Within transition-state theory on optB88-vdW//r2SCAN+rVV10, tetrakis(dimethylamido)titanium adsorbed on a full inhibitor layer of acetylacetone (enol) (bound by Hacac + NH2* → C5H7O2* + NH3; 3.4 per nm²), less one molecule per cell, on non-crystalline Si3N4 with 4.3 surface NH2 and 4.3 surface NH per square nanometer (1.16 nm² cell, gas at 10 Pa) (remark: not checked against measurements; one patch of a glass that a learned potential made; the slab has a lower form; with estimated vibrations) is found to have a log10 θ_mol,eq (fractional, non-reactive) at 250 °C of -9.4. MoCl5 adsorbed on a full inhibitor layer of HCOOH (bound by HCOOH → CHO2* + ½ H2; 7.4 per nm²), less one molecule per cell, on bare W(110) (1.48 nm² cell, gas at 10 Pa) was studied in transition-state theory on rev-vdW-DF2//r2SCAN+rVV10 (remark: not checked against measurements; with estimated vibrations), where its log10 θ_mol,eq (fractional, non-reactive) at 400 °C equals -2.0. MoOF4 adsorbed on amorphous Ta2O5 with 4.7 OH per nm² (1.27 nm² cell, gas at 10 Pa) was studied in transition-state theory on optB88-vdW//r2SCAN+rVV10 (remark: not checked against measurements; includes a surface proton's move; one patch of a glass that a learned potential made; the slab has a lower form), where its log10 θ_mol,eq (fractional, non-reactive) at 250 °C equals 0.0. Within transition-state theory on optB88-vdW//r2SCAN+rVV10, Hf(NO3)4 adsorbed on Cu(111) (clean surface) (0.88 nm² cell, gas at 10 Pa) (remark: not checked against measurements; the adsorbed molecule has a nearly broken bond) is found to have a log10 θ_mol,eq (fractional, non-reactive) at 250 °C of -4.6. Trichloro(propyl)silane adsorbed on methylated a-SiO2 (SiOCH model) with 2.8 Si-CH3 and 1.4 OH per nm² (1.45 nm² cell, gas at 10 Pa) was studied in transition-state theory on ωB97M-V//r2SCAN+rVV10 (remark: not checked against measurements; one patch of a glass that a learned potential made; the slab may have a lower form), where its log10 θ_mol,eq (fractional, non-reactive) at 250 °C equals -7.4. (benzene)(1,3-cyclohexadiene)ruthenium adsorbed on amorphous Al2O3 surface with an OH density of 7.2 nm⁻² (1.11 nm² cell, gas at 10 Pa) was studied in transition-state theory on ωB97M-V//r2SCAN+rVV10 (remark: not checked against measurements; includes a surface proton's move; one patch of a glass that a learned potential made; the slab has a lower form), where its log10 θ_mol,eq (fractional, non-reactive) at 250 °C equals -4.2. Bis(ethylcyclopentadienyl)ruthenium adsorbed on a full inhibitor layer of butanethiol (bound by BuSH + OH* → C4H9S* + H2O; 5.6 per nm²) on Cu2O(100) model of the Cu native oxide, with 5.6 bridging OH sites per nm² (1.43 nm² cell, gas at 10 Pa) was studied in transition-state theory on rev-vdW-DF2//r2SCAN+rVV10 (remark: not checked against measurements; crowded by its periodic images; with estimated vibrations), where its log10 θ_mol,eq (fractional, non-reactive) at 250 °C equals -10.6. Within transition-state theory on ωB97M-V//r2SCAN+rVV10, tricarbonyl(trimethylenemethane)ruthenium adsorbed on a full inhibitor layer of (dimethylamino)trimethylsilane (bound by SiMe3(NMe2) + H* → SiC3H9* + C2H7N; 3.0 per nm²), less one molecule per cell, on hydroxylated monoclinic ZrO2(-111), with 4.5 bridging OH per nm² (1.33 nm² cell, gas at 10 Pa) (remark: not checked against measurements; with estimated vibrations) is found to have a log10 θ_mol,eq (fractional, non-reactive) at 250 °C of -5.2.